Within DD-r2SCAN, a complex of a Hf-on-Al substitution and a Sr-on-La substitution (HfAl–SrLa) in rhombohedral lanthanum aluminate (most stable geometry for each charge state) (remark: rough, as the host's stress is far from linear; not checked against measurements) is found to have a relaxation volume (charge state +2, electron reservoir at the VBM) of 17.8 Å^3 and a relaxation volume for q = +2, EF at the CBM of 15.1 Å^3. A complex of a C-on-O substitution and a Zn-on-Ga substitution (CO–ZnGa) in monoclinic gallium oxide (most stable geometry for each charge state) was studied in DD-r2SCAN (remark: not checked against measurements), where its relaxation volume in charge state 0 equals 7.8 Å^3. Within DFT-r2SCAN, N trapped at a vacancy of O in IrO2 in P42/mnm (N next to 3 Ir and 1 O) (remark: rough, from a coarse k-mesh) is found to have a V_rel of 0.0 Å^3. A complex of an As-on-Si substitution and N in an interstitial position (As_Si–N_i) in 4H-silicon carbide in P63mc, #186 (most stable geometry for each charge state) was studied in DD-r2SCAN (remark: the pair may not be bound; not checked against measurements), where its relaxation volume (charge state +2, electron reservoir at the VBM) equals 12.7 Å^3, its relaxation volume for q = +2, EF at the CBM equals 13.6 Å^3, its sensitivity of the defect formation energy to biaxial tensile strain in the (001) plane, charge state +2, electron chemical potential at the VBM equals -420 meV/%, its dE_f/dε for uniaxial stress ∥ [100] (ε > 0 in tension, q = +2, EF = E_VBM, min. over orientations) equals -217 meV/% and its strain coefficient of the formation energy (tension positive) for uniaxial loading along [100] with free lateral relaxation, most positive over orientations, charge +2, Fermi level at EV equals -72 meV/%.